Calculated properties

MACE-MPA-0 (machine-learned potential) predicts that tantalum niobium oxide (TaNbO4) (space group No. 47) has a bulk elastic modulus of 230 GPa.
optB88-vdW predicts that MoCaS2Cl (space group No. 119) has a DOS near EF (about ±0.2 eV) of 0.570 states/eV per atom.